DFT results

HSE06 hybrid DFT run on gallium(III) arsenide, Ti replacing Ga (TiGa), charge 0, spin 1/2, about D2d symmetry, nucleus: As with 4 Ga at 2.45 to 2.46 Å, 6.18 Å from the atom with the most spin, mean of 4 alike finished: ⁷⁵As NQCC = 2.07 MHz, ηQ = 0.32, atomic spin population (Voronoi partitioning) = -0.002 electrons, p-orbital spin population in the atom's PAW sphere = -0.001 electrons
HSE06 hybrid DFT run on wurtzite GaN [P63mc], As on N's site next to Mn on Ga's site, charge +1, spin 3/2, about Cs symmetry, nucleus: As with 1 Mn at 2.28 Å and 3 Ga at 2.30 to 2.31 Å, part of the defect, 2.28 Å from the atom with the most spin finished: ⁷⁵As NQCC = 152 MHz, ηQ = 0.12, atomic spin population (Voronoi partitioning) = -0.198 electrons, l = 0 projected spin population in the atom's PAW sphere = -0.008 electrons, p-orbital spin population in the atom's PAW sphere = -0.133 electrons, d-orbital spin population in the atom's PAW sphere = 0.006 electrons